| Compound | Space group | Theory | Result | experimental value |
|---|---|---|---|---|
| WTe3O12 | R-3 | r2SCAN+rVV10 | ρ_calc 6.84 g cm⁻³; formation energy ΔEcp relative to the most competing phases 8 meV per atom; E_coh per atom 4.45 eV/atom | - |
| GaHg2AgTe4 | No. 121 | r2SCAN+rVV10 | ρ_calc 6.96 g cm⁻³; formation energy ΔEcp relative to the most competing phases 2 meV per atom; E_coh per atom 2.42 eV/atom | - |
| V2ScO6 | No. 8 | r2SCAN+U | ρ_calc 3.35 g cm⁻³; formation energy ΔEcp relative to the most competing phases 54 meV per atom | - |
| MnBa2S3 | No. 62 | r2SCAN+rVV10 | ρ_calc 4.39 g cm⁻³; formation energy ΔEcp relative to the most competing phases -14 meV per atom; E_coh per atom 4.90 eV/atom | - |
| Ti2VO5 | Cmcm | r2SCAN+U | ρ_calc 4.06 g cm⁻³; formation energy ΔEcp relative to the most competing phases 32 meV per atom; total density of states (TDOS) at EF 0.21 per eV per atom | - |
| Ni2SrGe | No. 194 | DFT-r2SCAN | ρ_calc 6.06 g cm⁻³; formation energy ΔEcp relative to the most competing phases 1 meV per atom; E_coh per atom 4.16 eV/atom; total density of states (TDOS) at EF 0.55 per eV per atom | - |
| Hf4N3 | No. 12 | DFT-r2SCAN | ρ_calc 13.58 g cm⁻³; formation energy ΔEcp relative to the most competing phases 43 meV per atom; E_coh per atom 7.34 eV/atom; total density of states (TDOS) at EF 0.35 per eV per atom | - |
| SnCdAg2Te4 | No. 82 | DFT-r2SCAN | ρ_calc 5.85 g cm⁻³; formation energy ΔEcp relative to the most competing phases -9 meV per atom; E_coh per atom 2.67 eV/atom | - |
| tetragonal CaTiO3 | I4/mcm | DFT-r2SCAN | ρ_calc 4.04 g cm⁻³; formation energy ΔEcp relative to the most competing phases 18 meV per atom; E_coh per atom 6.49 eV/atom | CaTiO3 (perovskite, Pnma): density = 4.03 g/cm³ (293 K) |
| SbTe2Se6 | No. 12 | r2SCAN+rVV10 | ρ_calc 5.74 g cm⁻³; formation energy ΔEcp relative to the most competing phases 35 meV per atom; E_coh per atom 2.72 eV/atom; total density of states (TDOS) at EF 0.29 per eV per atom | - |
| MoLuO4 | No. 15 | DFT-r2SCAN | ρ_calc 7.91 g cm⁻³; formation energy ΔEcp relative to the most competing phases 12 meV per atom; E_coh per atom 6.44 eV/atom | - |
| GaGeO3 | C2/c | DFT-r2SCAN | ρ_calc 5.20 g cm⁻³; formation energy ΔEcp relative to the most competing phases 254 meV per atom; E_coh per atom 4.66 eV/atom | - |
| Y4CN | No. 74 | DFT-r2SCAN | ρ_calc 4.83 g cm⁻³; formation energy ΔEcp relative to the most competing phases 40 meV per atom; E_coh per atom 5.64 eV/atom; total density of states (TDOS) at EF 0.58 per eV per atom | - |
| TaHfSe | No. 129 | vdW-DF-cx | ρ_calc 12.61 g cm⁻³; formation energy ΔEcp relative to the most competing phases 59 meV per atom; total density of states (TDOS) at EF 0.63 per eV per atom | - |
| Nb2TaLi | No. 65 | DFT-r2SCAN | ρ_calc 8.52 g cm⁻³; formation energy ΔEcp relative to the most competing phases 171 meV per atom; E_coh per atom 5.43 eV/atom; total density of states (TDOS) at EF 0.77 per eV per atom | - |
| La2CaSe4 | No. 227 | r2SCAN+rVV10 | ρ_calc 4.42 g cm⁻³; formation energy ΔEcp relative to the most competing phases 149 meV per atom; E_coh per atom 5.27 eV/atom | - |
| AgCuZnSiTe4 | I-4 | r2SCAN+rVV10 | ρ_calc 5.81 g cm⁻³; formation energy ΔEcp relative to the most competing phases 3 meV per atom; E_coh per atom 3.18 eV/atom | - |
| HgMg2Te3 | No. 9 | DFT-r2SCAN | ρ_calc 5.10 g cm⁻³; formation energy ΔEcp relative to the most competing phases 11 meV per atom; E_coh per atom 2.55 eV/atom | - |
| Fe2LuSi2 | No. 139 | DFT-r2SCAN | ρ_calc 7.61 g cm⁻³; formation energy ΔEcp relative to the most competing phases -35 meV per atom; E_coh per atom 5.16 eV/atom; total density of states (TDOS) at EF 0.30 per eV per atom | - |
| Nb2Ti2C3 | No. 166 | DFT-r2SCAN | ρ_calc 6.36 g cm⁻³; formation energy ΔEcp relative to the most competing phases -5 meV per atom; E_coh per atom 7.27 eV/atom; total density of states (TDOS) at EF 0.21 per eV per atom | - |
| GdCsS4 | No. 125 | DFT-r2SCAN | ρ_calc 4.43 g cm⁻³; formation energy ΔEcp relative to the most competing phases 10 meV per atom; E_coh per atom 4.17 eV/atom | - |
| Zr4Ga2S | C2/m | DFT-r2SCAN | ρ_calc 6.52 g cm⁻³; formation energy ΔEcp relative to the most competing phases 30 meV per atom; E_coh per atom 5.44 eV/atom; total density of states (TDOS) at EF 0.69 per eV per atom | - |
| Sc2GeTe4 | No. 166 | r2SCAN+rVV10 | ρ_calc 5.49 g cm⁻³; formation energy ΔEcp relative to the most competing phases 76 meV per atom; E_coh per atom 4.19 eV/atom | - |
| CuTa2 | No. 139 | DFT-r2SCAN | ρ_calc 14.70 g cm⁻³; formation energy ΔEcp relative to the most competing phases 177 meV per atom; E_coh per atom 6.43 eV/atom; total density of states (TDOS) at EF 0.69 per eV per atom | - |
| ThCu3 | Cmcm | vdW-DF-cx | ρ_calc 10.49 g cm⁻³; formation energy ΔEcp relative to the most competing phases 6 meV per atom; total density of states (TDOS) at EF 0.62 per eV per atom | - |
| Ta2Ti2C3 | No. 166 | DFT-r2SCAN | ρ_calc 9.93 g cm⁻³; E_coh per atom 7.65 eV/atom; total density of states (TDOS) at EF 0.41 per eV per atom | - |
| Zr4ScN | No. 15 | DFT-r2SCAN | ρ_calc 5.77 g cm⁻³; formation energy ΔEcp relative to the most competing phases 64 meV per atom; E_coh per atom 5.93 eV/atom; total density of states (TDOS) at EF 0.96 per eV per atom | - |
| In2Zn3F8 | No. 12 | DFT-r2SCAN | ρ_calc 4.24 g cm⁻³; formation energy ΔEcp relative to the most competing phases 42 meV per atom; E_coh per atom 3.58 eV/atom | - |
| BaSi | Cmcm | optB86b-vdW | ρ_calc 4.49 g cm⁻³; formation energy ΔEcp relative to the most competing phases -26 meV per atom; total density of states (TDOS) at EF 0.32 per eV per atom | density = 4.433 g/cm³ (X-ray) |
| La2O | No. 166 | rev-vdW-DF2 | ρ_calc 6.47 g cm⁻³; formation energy ΔEcp relative to the most competing phases 206 meV per atom; total density of states (TDOS) at EF 1.22 per eV per atom | - |
| SnHfY | No. 139 | DFT-r2SCAN | ρ_calc 8.25 g cm⁻³; formation energy ΔEcp relative to the most competing phases 47 meV per atom; E_coh per atom 5.18 eV/atom; total density of states (TDOS) at EF 0.58 per eV per atom | - |
| Sr3Ge2O7 | No. 139 | DFT-r2SCAN | ρ_calc 5.93 g cm⁻³; formation energy ΔEcp relative to the most competing phases 76 meV per atom; E_coh per atom 5.33 eV/atom | - |